Simulation summary

1. ScMn2Sb2 (space group P-3m1): PW91 computed energy band gap 0.00 eV
2. hexagonal NbWS4 (space group P-6m2, No. 187): rev-vdW-DF2 cell volume per atom 18.6 Å³/atom
3. hexagonal KZnP (space group P6_3/mmc, No. 194), (0001) plane strained biaxially by +2%, remaining dimensions unchanged: HSE06@PBE computed energy band gap 1.54 eV
4. monoclinic Sc5GaN6 (space group C2/m, No. 12): PBE E_f -1.64 eV/atom
5. cubic Ag2InGe (space group Fm-3m, No. 225), lattice fixed to that of Ni2InGe: r2SCAN DOS within ~0.2 eV of EF 0.454 states/eV per atom, avg. Fermi velocity vF 7.960 10⁵ m/s
6. YLuSi2O7 (space group C2), -0.75% biaxial strain in the (001) plane: PBE computed energy band gap 4.93 eV
7. trigonal Lu2YSc3O9 (space group P3m1, No. 156): AM05 me* 1.40 mₑ
8. CsCl-type CoSi (space group Pm-3m): PW91 cell volume per atom 10.9 Å³/atom